DFT results

At the r²SCAN level, a Ga vacancy near the Al2SiO5/GaN(0001) interface (Ga-face GaN(0001)/Al2SiO5, interface no. 1, 3.5 Å on the GaN side) (remark: one site in one model; shallow levels aren't counted; the defect moves or rebonds away from this site; includes a wider rearrangement of the stack) shows a stable charge with the Fermi level at the VBM of GaN of 4 e and a stable charge with the Fermi level at the CBM of GaN of -3 e.